DFT results

We ran HSEsol on BaCu2TiSe4 (P2/c) and found that its net magnetic moment μ is 0.00 μB per atom.

When CeSc4GaAl4 (R-3m) is calculated with DFT (r2SCAN), the maximum magnetic moment on an individual atom is 0.82 μ_B, the magnetic polarization J is 0.00 T, the spin polarization ratio at the Fermi energy (absolute value) is 0.0 % and the magnetic energy difference ΔE = E_other − EFM (lowest-energy other order) is -6 meV per magnetic atom.

When ThMn2Cu2 (I4/mmm) is calculated with DFT (r2SCAN), the net magnetic moment μ is 0.00 μB per atom.

When cerium cadmium fluoride (CeCdF6) (Pmn21) is calculated with DFT (r2SCAN), the cell volume per atom is 12.8 A^3/atom.

We ran DFT (r2SCAN) on barium titanium oxide (BaTiO3) (C2221) and found that its enthalpy of formation is -3.38 eV/atom. As measured, BaTiO3 (P4mm) has a formation enthalpy of -1659.8 kJ/mol (298 K).

When cesium sodium silver bromide (Cs2NaAgBr6) (I4/mmm) is calculated with HSEsol, the enthalpy of formation is -1.16 eV/atom.

We ran DFT (r2SCAN) on hafnium ruthenium telluride (HfRuTe) (F-43m) and found that its cell volume per atom is 20.5 A^3/atom.

When EuCs4Si2Se6 (C2) is calculated with DFT-PBE, the enthalpy of formation is -1.12 eV/atom.